{"compound": "BiTeCl/MgAl2S4 vdW heterojunction", "method": "HSE06 with r2SCAN's spin-orbit shift", "calculated energy gap of the bottom layer [eV]": 3.02, "calculated energy gap of the top layer [eV]": 1.54}
{"compound": "Sc in contact with Ge(111)", "method": "r2SCAN with HSE06 band edges", "remark": "this method failed a lab check: a barrier's change between two nitrides or other such compounds on Si or Ge", "n-type barrier height [eV]": 0.319, "p-type barrier height [eV]": 0.334}
{"compound": "Nb5Se4(100)/NaCl(100) interface, coincidence cell 3", "method": "r2SCAN+rVV10 with HSE06 band edges", "remark": "this method failed a lab check: a barrier's change between two metals on one substrate", "n-type barrier height [eV]": 2.51, "p-type barrier height [eV]": 4.18}
{"compound": "C10Pa4Y3", "space_group": "C2/m", "method": "DFT (r2SCAN)", "compression modulus [GPa]": 153}
{"compound": "La2Hf2O7(110)/SiGe(110)", "method": "r2SCAN+rVV10 with HSE06 band edges", "E_v(film) - E_v(substrate) [eV]": -3.80, "E_c(film) - E_c(substrate) [eV]": 1.10}
{"compound": "rhombohedral GeTe(11-20) with a LaOS(201) overlayer", "method": "r2SCAN+rVV10", "ideal work of separation [J m⁻²]": 0.762, "minimum interfacial distance [angstrom]": 1.83, "interface dipole potential [eV]": -1.45}
{"compound": "P63/mmc WS2(0001) on R-3c Al2O3(0001)", "method": "r2SCAN+rVV10 with HSE06 band edges", "E_v(film) - E_v(substrate) [eV]": 1.65, "E_c(film) - E_c(substrate) [eV]": -5.05}
{"compound": "cubic ZnS(100) with a MnAl(001) overlayer, coincidence cell 2", "method": "r2SCAN+rVV10", "remark": "this method failed a lab check: work of separation", "ideal work of separation [J m⁻²]": 2.20}
{"compound": "P-3m1 MgBr2(0001) on P63/mmc GaSe(0001)", "method": "r2SCAN+rVV10", "ideal work of separation [J m⁻²]": 0.224, "minimum interfacial distance [angstrom]": 3.94, "interface dipole potential [eV]": -0.0748}
{"compound": "HfSe2(0001) with an In(101) overlayer", "method": "r2SCAN+rVV10", "remark": "this method failed a lab check: work of separation", "ideal work of separation [J m⁻²]": 0.447}
{"compound": "K2Se(110)/Cu3NbS4(110)", "method": "r2SCAN+rVV10 with HSE06 band edges", "E_v(film) - E_v(substrate) [eV]": 0.0726, "E_c(film) - E_c(substrate) [eV]": 0.455}
{"compound": "AlSb(100)/P(010)", "method": "r2SCAN+rVV10 with HSE06 band edges", "E_v(film) - E_v(substrate) [eV]": -0.00345, "E_c(film) - E_c(substrate) [eV]": 1.16}
{"compound": "trigonal SiO2(01-11)/PbS(110)", "method": "r2SCAN+rVV10 with HSE06 band edges", "E_v(film) - E_v(substrate) [eV]": -3.57, "E_c(film) - E_c(substrate) [eV]": 3.85}
{"compound": "LiF(100)/MgCN2(11-20)", "method": "r2SCAN+rVV10 with HSE06 band edges", "E_v(film) - E_v(substrate) [eV]": -4.12, "E_c(film) - E_c(substrate) [eV]": 2.70}
{"compound": "SiO2(101) [P41212] with a CaF2(111) overlayer", "method": "r2SCAN+rVV10", "minimum interfacial distance [angstrom]": 1.59, "interface dipole potential [eV]": -2.44}
{"compound": "P63/mmc Tm(0001) on Fm-3m CaSe(100)", "method": "r2SCAN+rVV10 with HSE06 band edges", "remark": "this method failed a lab check: a barrier's change between two metals on one substrate; 4f levels left out", "n-type barrier height [eV]": 0.191, "p-type barrier height [eV]": 2.66}
{"compound": "NaCl(100)/AgCl(100), coincidence cell 2", "method": "r2SCAN+rVV10 with HSE06 band edges", "E_v(film) - E_v(substrate) [eV]": -1.50, "E_c(film) - E_c(substrate) [eV]": 2.82}
{"compound": "In0.8125Ga0.1875As/In0.5Al0.375Ga0.125As on InP(001)", "method": "HSE06+SOC", "E_c(second layer) - E_c(first layer) [eV]": 0.483, "E_v(first layer) - E_v(second layer) [eV]": 0.290, "calculated energy gap of the first layer [eV]": 0.421, "calculated energy gap of the second layer [eV]": 1.19}
{"compound": "ScNi2(100)/CdBr2(0001) [4H polytype] interface", "method": "r2SCAN+rVV10 with HSE06 band edges", "remark": "this method failed a lab check: a barrier's change between two metals on one substrate", "n-type barrier height [eV]": 0.103, "p-type barrier height [eV]": 3.78}
{"compound": "MgSiN2(120)/AlN(10-10), coincidence cell 2", "method": "r2SCAN+rVV10 with HSE06 band edges", "E_v(film) - E_v(substrate) [eV]": -0.0488, "E_c(film) - E_c(substrate) [eV]": -0.105}
{"compound": "orthorhombic BeSiN2", "space_group": "Pna21", "method": "DFT (r2SCAN)", "heat of formation [eV per atom]": -1.4}
{"compound": "Hg4O16Sn3Tl2Zn3", "space_group": "P2", "method": "hybrid DFT (HSE06)", "calculated E_g (direct) [eV]": 1.31, "calculated E_gap with SO coupling [eV]": 1.21}
{"compound": "Fm-3m Ag(111) on I41/a CaWO4(101)", "method": "r2SCAN+rVV10", "remark": "this method failed a lab check: work of separation", "ideal work of separation [J m⁻²]": 0.571}
{"compound": "Ga3Y", "space_group": "Pm-3m", "method": "DFT-LDA", "rigidity modulus [GPa]": 45, "elastic modulus [GPa]": 114}